## wurtzite-structure GaN containing 6.25 at.% zinc and 2.08 at.% molybdenum relative to total cations, fully relaxed, single Ga44Zn3MoN48 SQS
PBEsol results
remark: not checked against measurements
thickness coupling coefficient kt²: 1.4 %